First-principles data

Formula, Symmetry, Method, Cell volume per atom [Å^3/atom]
AlVO4, P2/c, r2SCAN+rVV10, 9.0
Sr2ZrTeO6, C2/m, r2SCAN, 14.4